DFT results

Formula & System & Functional & Remark & Change in adsorption energy from the clean surface (positive if weaker) [eV] \\
\hline
Mo(PhEt) adsorbed on Mo(110) precovered with 8.0 O per nm² & 1.12 nm² cell, PhEt: ethylbenzene & rev-vdW-DF2 & this method missed its lab check on clean surfaces; it binds differently on the clean surface & 0.99 \\